Calculated properties

| Crystal | Functional | AMSET-calculated mobility at room temperature for a hole concentration of 10¹⁹ cm⁻³ [cm² V⁻¹ s⁻¹] |
|---|---|---|
| wurtzstannite copper zinc tin sulfide | AMSET without the carriers' screening of phonons (r²SCAN's bands fitted to HSE06's, with spin-orbit coupling) | 29 |
| wurtz-stannite copper zinc silicon sulfide | AMSET without the carriers' screening of phonons (r²SCAN's bands fitted to HSE06's, with spin-orbit coupling) | 19 |